Computed values

Calculations on PbHgS2 (R3m, no. 160) with GGA-PBEsol yield a formation enthalpy of -0.27 eV per atom.
Calculations on t-HfO2 with r²SCAN (remark: doubtful: it includes the strain energy of another functional's geometry) yield a formation enthalpy of -3.88 eV per atom. In experiments on HfO2 (phase not stated), the formation enthalpy is -271.5 kcal/mol (298 K).
With MACE-MPA-0+D3(BJ) (machine-learned potential), we obtain for ZrPdSn (F-43m, no. 216) a formation enthalpy of -0.78 eV per atom.
Calculations on NaLiTaNbO6 (R3) with DFT-LDA (remark: doubtful: it includes the strain energy of another functional's geometry) yield a formation enthalpy of -2.88 eV per atom.